r2SCAN+rVV10 gives a surface Ir atom (bonded to 9 Ir, and to C of the adsorbate; 0.1 Å above the adsorbate-free surface's top heavy atom; one of 3 alike) beside the adsorbed product of the step Pt(MeCp)Me3 → Pt(MeCp)Me2* + Me* on pristine iridium (111) substrate (areal coverage of 0.98 per square nanometer) (remark: the product may have lower forms) a shortest bond length Ir-Ir of 2.71 Å, a longest bond length Ir-Ir of 2.76 Å and a bond length Ir-C (to the adsorbate) of 2.14 Å.